Computed values

We ran MS1 on Bi substituting for Cu in Pt7Cu (Fm-3m) (1 in 4) (remark: doubtful: it includes the strain energy of another functional's geometry) and found that its energy of substitution is 0.83 eV.
We ran PBEsol on a Si-for-In substitution (site 1 of 2) in trigonal In2GaAl3P6 (P3m1) (1 in 6) and found that its energy of substitution is 0.55 eV.
When an Al-for-Ge substitution (site 2 of 3) in orthorhombic Ge2Si (C2221) (1 in 32) is calculated with MACE-MPA-0 (machine-learned potential), the energy of substitution is 0.04 eV.
When a Ge-for-Ga substitution in orthorhombic In2GaP3 (Pmn21) (1 in 4) is calculated with r2SCAN+D3(BJ)-ATM (remark: doubtful), the energy of substitution is 1.62 eV.
We ran r2SCAN on a Bi-for-Ni substitution in tetragonal PdNiGe (P4/nmm) (1 in 8) and found that its energy of substitution is 4.87 eV.
When W substituting for Ta (site 1 of 4) in Ta5Mo3 (I4mm) (1 in 20) is calculated with TM (remark: doubtful: it includes the strain energy of another functional's geometry), the energy of substitution is -0.01 eV.
We ran SG4 on a Ga-for-Ge substitution (8-fold site) in triclinic Y4Ni2SnGe4 (P-1) (1 in 12) (remark: doubtful: it includes the strain energy of another functional's geometry) and found that its energy of substitution is 0.28 eV.
We ran PET-OMat-S (machine-learned potential) on a Nb-for-Ti substitution in trigonal ZrTiSe3Te (P3m1) (1 in 4) (remark: doubtful: it includes the strain energy of another functional's geometry) and found that its energy of substitution is 0.99 eV.